Calculations on Sb3GaS4Te2 [Cm] with r²SCAN+D3(BJ) (remark: doubtful) yield an ε∞ (isotropic average) of 14.13 and a long-wavelength refractive index n∞ averaged over polarisation directions of 3.759.
With SevenNet-l3i5 (machine-learned potential), we obtain for chalcopyrite silver aluminium sulfide [I-42d] an enthalpy of formation of -0.8 eV/atom.
With DFT (r2SCAN), we obtain for Co2GaGe [Fm-3m] (biaxial ε∥ = +1.5%, (001) plane) a near-Fermi-level density of states (DOS, window half-width ≈ 0.2 eV) of 0.325 states/eV per atom, a mean carrier speed at the Fermi energy of 6.135 10⁵ m/s, a spin polarization near the Fermi level of 19.34 %, a largest atomic spin magnetic moment of 0.837 μB, a strain energy of 4.387 meV/atom and a half-trace of the in-plane stress tensor (compression negative) of 3.879 GPa.
Calculations on Ag2LiGaF6 [Fm-3m] (lattice parameters set to K2LiGaF6 values) with MS2 yield a calculated band gap Eg of 2.1 eV.